DFT results

Cr at the Σ9 (221)[1-10] symmetric tilt grain boundary in bcc Mo, most stable interstitial site, one solute atom per 0.89 nm² by r²SCAN (remark: this method missed its lab check) => segregation energy relative to a substitutional site in bulk Mo (negative = favorable segregation) -0.64 eV